compound & system & method & mean bond length from La to the ligand's phenolic O [Å] & average lanthanum–water bond length [angstrom] & number of H-bonds donated by the solute to the outer waters & number of H-bonds accepted by the solute from the outer waters \\
\hline
[La(C$_6$H$_4$O$_2$)(H$_2$O)$_6$]⁺ dissolved in water & dodecahedral, singlet, ligand bound by 2 phenolic O; ligand, in any protonation state: catecholate & B3LYP-D4/C-PCM with 12 explicit outer waters & 2.484 & 2.687 & 11 & 8 \\